Calculated properties

PBEsol ΔSCF on r²SCAN+rVV10 geometries predicts that a surface Al atom (bonded to H and 3 N; 0.1 Å below the adsorbate-free surface's top heavy atom) beside intact adsorbed SiH2I2 on clean AlN(10-10) (adsorption density 1.08 nm⁻²) (remark: its lab check passed, but had no case like this; its calibration, in a metal, may not carry over; at best metastable, as a reacted form is lower) has a core-level Al 2p3/2 binding energy (from the vacuum level of the adsorbate-free surface, calibrated to one measured line) of 78.41 eV. HSE06 ΔSCF on r²SCAN+rVV10 geometries predicts that a surface Al atom (bonded to 3 O, and to C of the adsorbate; 0.3 Å above the adsorbate-free surface's top heavy atom) beside intact adsorbed BMe3 on clean (0001) face of Al<sub>2</sub>O<sub>3</sub> in the alpha phase (adsorption density 0.73 nm⁻²) (remark: its lab check passed, but had no case like this; its calibration, in a metal, may not carry over) has a core-level Al 2p3/2 binding energy (from the vacuum level of the adsorbate-free surface, calibrated to one measured line) of 78.98 eV.